Simulation summary

- reaction H2* → 2 H* on Al-terminated γ-TiAl(110) precovered with 10.2 CH3 per nm², surface cell area 1.37 nm²: harmonic transition-state theory on RPBE//rev-vdW-DF2 (remark: the layer has a lower arrangement that the search missed; the surface itself rearranges; counts from the reactant's rearranged layer; may include a further rebuilding of the surface) log10 of the reactive sticking coefficient at 300 °C, neglecting site blocking by the layer -15.1
- reaction AlCl3* → AlCl2* + Cl* on Al-terminated θ-CuAl2(001) precovered with 2.2 acac per nm², 1.83 nm² cell, acac: acetylacetonate: harmonic transition-state theory on rev-vdW-DF2 (remark: this method missed its lab check on clean surfaces' barriers; the saddle has no imaginary mode on a rigid slab; the surface itself rearranges; counts from the reactant's rearranged layer; the top may be too high, as its layer is in a higher form than the reactant's; may be too fast, as any rise to the separated fragments isn't counted) log10 of the reactive sticking coefficient at 300 °C, neglecting site blocking by the layer 0.0
- SiH2Cl2* → SiHCl2* + H* on F-precovered, Si-terminated NbSi2(10-12) (16.3 F/nm²), surface cell area 1.53 nm²: harmonic transition-state theory on rev-vdW-DF2 (remark: this method missed its lab check on clean surfaces' barriers; the layer has a lower arrangement that the search missed; the surface itself rearranges; counts from the reactant's rearranged layer; may include a further rebuilding of the surface; no saddle, and the path may rise further) log10 of the reactive sticking coefficient at 300 °C, neglecting site blocking by the layer -12.1
- the reaction CH3OH* → CH3O* + H* on Ir(211) precovered with 1.6 hfac per nm², 1.82 nm² cell, hfac: hexafluoroacetylacetonate: harmonic transition-state theory on optB88-vdW//rev-vdW-DF2 (remark: the same calculation in rev-vdW-DF2 missed its lab check on clean surfaces' barriers; any barrier to entering the layer is left out) log10 of the reactive sticking coefficient at 300 °C, neglecting site blocking by the layer 0.0
- reaction Ru(chd)(CO)3* → Ru(chd)(CO)2* + CO* on Ru(0001) precovered with 7.5 CO per nm², 1.59 nm² cell, chd: 1,3-cyclohexadiene: harmonic transition-state theory on RPBE//rev-vdW-DF2 (remark: may be too fast, as any rise to the separated fragments isn't counted) log10 of the reactive sticking coefficient at 300 °C, neglecting site blocking by the layer -15.8
- reaction Si2H6* → 2 SiH3* on Ni-terminated δ-Ni2Si(100) (axes b < a < c) precovered with 13.4 Si per nm², surface cell area 1.05 nm²: harmonic transition-state theory on RPBE//rev-vdW-DF2 log10 of the fraction of gas-phase collisions with the surface that lead to reaction at 300 °C -15.8
- surface reaction SiH2I2* → SiH2I* + I* on silicon-terminated tetragonal MoSi2(112) precovered with 9.7 CO/nm², surface cell area 1.24 nm²: harmonic transition-state theory on rev-vdW-DF2 (remark: this method missed its lab check on clean surfaces' barriers; the layer has a lower arrangement that the search missed; the barrier may be too high, as the path starts above the reactants' lowest state; the surface itself rearranges; counts from the reactant's rearranged layer; the top may be too high, as its layer is in a higher form than the reactant's; may include a further rebuilding of the surface) log10 of the reactive sticking coefficient at 300 °C, neglecting site blocking by the layer -17.7
- the reaction NH3* → NH2* + H* on Mo(321) precovered with 14.4 NH per nm², 1.11 nm² cell: harmonic transition-state theory on r2SCAN+rVV10//rev-vdW-DF2 (remark: the same calculation in rev-vdW-DF2 missed its lab check on clean surfaces' barriers; the search may have missed a lower arrangement of the layer; any barrier to entering the layer is left out) log10 of the reactive sticking coefficient at 300 °C, neglecting site blocking by the layer -0.2
- decomposition of surface-bound (CH3)2NNH2 to surface-bound CH3N(CH2)NH2 and H on Rh(111) with 9.9 coadsorbed F atoms per nm², surface cell area 1.01 nm²: harmonic transition-state theory on optB88-vdW//rev-vdW-DF2 (remark: the same calculation in rev-vdW-DF2 missed its lab check on clean surfaces' barriers; any barrier to entering the layer is left out; may be too fast, as any rise to the separated fragments isn't counted) log10 of the reactive sticking coefficient at 300 °C, neglecting site blocking by the layer 0.0
- SiH4(ads) → SiH3(ads) + H(ads) on Si-terminated PtSi(011), axes b < a < c, at an F precoverage of 10.1 nm⁻², surface cell area 1.58 nm²: harmonic transition-state theory on rev-vdW-DF2 (remark: this method missed its lab check on clean surfaces' barriers; the layer has a lower arrangement that the search missed; the surface itself rearranges; counts from the reactant's rearranged layer; the top may be too high, as its layer is in a higher form than the reactant's; may include a further rebuilding of the surface; the barrier may be too low, as DFT didn't follow the whole path) log10 of the reactive sticking coefficient at 300 °C, neglecting site blocking by the layer -9.6
- dissociation of adsorbed Al(CH3)3 into adsorbed Al(CH3)2 and CH3 on Al-terminated Al3Ti(110) with 17.9 preadsorbed Ti atoms per nm², surface cell area 1.4 nm²: harmonic transition-state theory on RPBE//rev-vdW-DF2 (remark: the surface itself rearranges; the program warned about an electronic state; no saddle was found on the path) log10 of the fraction of gas-phase collisions with the surface that lead to reaction at 300 °C 0.0
- reaction Ni(CH2CHCH2)(Cp)* → Ni(cyclo[CCHCHCHCH])(CH2CHCH2)* + H* on Ni/Si-terminated NiSi(111) precovered with 2.6 H per nm², surface cell area 1.16 nm²: harmonic transition-state theory on r2SCAN+rVV10//rev-vdW-DF2 (remark: the same calculation in rev-vdW-DF2 missed its lab check on clean surfaces' barriers; the layer rearranges into a higher form than its reference, and a lower one may exist; any barrier to entering the layer is left out; may be too fast, as any rise to the separated fragments isn't counted) log10 of the reactive sticking coefficient at 300 °C, neglecting site blocking by the layer -0.6
- reaction AlH3(N(CH3)3)* → AlH2(N(CH3)3)* + H* on Al-terminated Al3Ta(110) precovered with 5.7 I per nm², surface cell area 1.4 nm²: harmonic transition-state theory on rev-vdW-DF2 (remark: this method missed its lab check on clean surfaces' barriers; the layer rearranges into a higher form than its reference, and a lower one may exist; any barrier to entering the layer is left out; may be too fast, as any rise to the separated fragments isn't counted) log10 of the reactive sticking coefficient at 300 °C, neglecting site blocking by the layer 0.0
- the reaction SiH2I2* → SiH2I* + I* on Si-terminated Mo3Si(110) precovered with 3.7 N(CH3)2 per nm², 1.35 nm² cell: harmonic transition-state theory on RPBE//rev-vdW-DF2 (remark: the layer rearranges into a higher form than its reference, and a lower one may exist; the search may have missed a lower arrangement of the layer; any barrier to entering the layer is left out) log10 of the reactive sticking coefficient at 300 °C, neglecting site blocking by the layer -10.2
- the reaction Ni(CH2CHCH2)(Cp)* → Ni(CH2CHCH)(Cp)* + H* on Si-terminated NiSi2(111) precovered with 2.6 N(CH3)2 per nm², 1.15 nm² cell: harmonic transition-state theory on RPBE//rev-vdW-DF2 (remark: may be too fast, as any rise to the separated fragments isn't counted) log10 of the reactive sticking coefficient at 300 °C, neglecting site blocking by the layer -23.0
- the reaction SiH3Cl* → SiH2Cl* + H* on Si-terminated TaSi2(10-12) precovered with 7.9 Br per nm², 1.53 nm² cell: harmonic transition-state theory on RPBE//rev-vdW-DF2 (remark: the layer has a lower arrangement that the search missed; the surface itself rearranges; may include a further rebuilding of the surface) log10 of the reactive sticking coefficient at 300 °C, neglecting site blocking by the layer -21.6